r²SCAN run on amorphous phase of InGaZnO4 (3 K/ps quench), O atom (bonded to 1 In and 3 Zn; 2.61 Å from the defect) at an O vacancy holding two H (charge +2; as one H on metal and a hydroxyl; the missing O was bonded to 2 In, 1 Ga and 1 Zn; nearest metals Ga at 1.9 Å, Zn at 2.1 Å, In at 2.3 Å, In at 2.5 Å and Zn at 3.3 Å) (remark: not checked against measurements; a learned potential made the glass; without the cell's charged background, about 0.2 eV higher per unit of positive charge; with the core hole its sign may differ) finished: initial-state oxygen 1s core-electron binding energy minus its mean value in the film without defects = -0.23 eV, O 1s binding energy shift without final-state effects, relative to the same atom in the absence of the defect = 0.15 eV